DFT results

crystal & symmetry & theory & remark & energy of mixing ΔE_mix (reference states: Rh₃In and Mg₃In, both in space group P63/mmc) [meV per atom] \\
\hline
orthorhombic MgRh₂In & Cmcm, No. 63 & SCAN+rVV10 & doubtful: it includes the strain energy of another functional's geometry & -432.6 \\